Computed values

Compound  Space group  Case  Method  Remark  Substitution energy [eV]
InAl₃As₂Sb₂  #156  substitutional Ge on the As site (Ge_As) (next to 4 Al), substitution level 1/8  LAK  doubtful: it includes the strain energy of another functional's geometry  1.23
beta-dialuminium titanium pentaoxide  #63  substitutional Cr on the Ti site (Cr_Ti), substitution level 1/6  r2SCAN  -  3.80
Nb₃Te₄  #176  substitutional Zr on the Nb site (Zr_Nb), substitution level 1/12  PET-OMat-S (machine-learned potential)  -  -0.94
HfTi₄Mo₃Si₈  #25  substitutional Ga on the Si site (Ga_Si) (site 2 of 4), substitution level 1/16  r2SCAN  -  0.00